Computed values

Formula	Symmetry	Functional	Atomic volume [Å³ per atom]
Ba₅AuP₃O₁₂	P6₃/m, No. 176	r²SCAN	17.0
BeSc₄B₃O₂	P6̄m2, No. 187	r²SCAN	10.8
Na2CuAsS4	Pc	r²SCAN+rVV10	21.6
Sn₅AuIr₄WSc₄Li₅	I4̄, No. 82	r²SCANh	16.5